{"formula": "zinc-blende InP", "case": "interstitial boron (Bᵢ) diffusion, +3 charge state", "xc": "HSE06", "remark": "The lowest form's or the saddle's largest moves, in the smaller cell and then in HSE06, add up to over 0.8 Å, so HSE06's value is less sure", "3D migration barrier [eV]": 1.35}